GGA-PBEsol run on ordered Ga0.5Al0.5N (space group P3m1), neutral Ga monovacancy (V_Ga) (site 1 of 2), cell size N_atoms = 32 (remark: doubtful: the moment doesn't fit the electron count, so bands are partly filled on this k-mesh) finished: net magnetic moment of the simulation cell (spin only) = 2.818 μ_B, largest local magnetic moment (spin contribution) = 0.438 μ_B
GGA-PBEsol run on (100) cubic germanium telluride surface (space group Fm-3m), film thickness 12.0 Å (remark: doubtful: the cells may differ in a second way, such as a distortion that only some of them made, so their differences needn't come from the stated change) finished: surface energy per unit area = 0.22 J/m²
GGA-PBEsol run on Si4CGe3 (space group Amm2), neutral Si monovacancy (V_Si) (next to 2 C), 32-atom cell, μ_i = μ_i(pure element) finished: formation enthalpy = 0.77 eV
HSE06@PBE run on Cd3SSeTe (space group Imm2), (010) surface, 6.6 Å film finished: ionization potential (IP) = 5.86 eV
GGA-PBEsol run on (100) ordered Cd0.8Zn0.2S0.4Se0.6 surface (space group Imm2), film thickness 4.2 Å finished: mean NN distance = 2.411 Å, separation of the film's two opposite outermost atomic planes = 3.103 Å, smallest interatomic separation = 2.267 Å
r²SCAN run on (010) SnSi2Ge3 surface (space group Imm2), 12.1 Å film with H-terminated surfaces finished: surface formation energy with respect to the bulk and H2 molecules = 0.241 J/m²
GGA-PBE run on (111) L12 Zn3Ti surface (space group Pm-3m), film thickness 8.9 Å finished: work function φ = 4.04 eV
GGA-PBEsol run on ordered TlGaTe0.5Se1.5 (space group Fmm2) (remark: doubtful: the gap is so narrow that the bands may be inverted) finished: hole eff. mass (directional harmonic avg.) = 0.403 m_0
HSE06 run on tetragonal silicon disulfide finished: theoretical E_g (direct) = 4.440 eV
GGA-PBE run on HfZrN2 (space group Pmma) finished: N(E) within ~0.4 eV of E_F = 0.260 states/eV per atom, modulus of rigidity (Hill average) = 152.7 GPa, Hill-averaged Young's modulus = 381.9 GPa, VRH Poisson's ratio = 0.251
GGA-PBE run on palladium ditelluride (PdTe2) (space group Pa-3), (001) surface plane, film thickness 6.7 Å finished: surface energy per unit area = 0.18 J/m²
PW91 run on (110) AgSe surface (space group F-43m), film thickness 19.0 Å finished: N(E) within ~0.2 eV of E_F = 0.931 states/eV per atom